Simulation summary

4H-carborundum, boron atom occupying a silicon lattice site complexed with carbon on the silicon site, 4H polytype, charge 0, spin 1/2, on the quasi-cubic site of Si and the quasi-cubic site of Si, about C1 symmetry, nucleus: Si with 4 C at 1.88 to 1.92 Å, 4.31 Å from the atom with the most spin
functional: HSE06
remark: the isotropic part lacks core polarization
eigenvalue of A(²⁹Si) closest to zero: -13.7 MHz
intermediate-magnitude principal value of the ²⁹Si hyperfine tensor: -14.0 MHz
largest-magnitude principal value of the ²⁹Si hyperfine tensor: -21.6 MHz

first intermediate in the aqueous cleavage of the Sc-O bond of Sc(OH)2(H2O)-OSi(OH)3 (a cluster model of a silicate of Sc) by HCl, 3 further explicit waters, etchant at 1 mol/L, its parts already together, a path on which the metal first binds the new group; at this point: with the bond whole and a new group other than water on the metal
functional: B3LYP-D4/C-PCM
Sc(central)–O(leaving) bond length: 1.987 Å
new Sc–Cl bond length: 2.467 Å
angle between the newly bound group and the leaving group at the reaction center: 97 degrees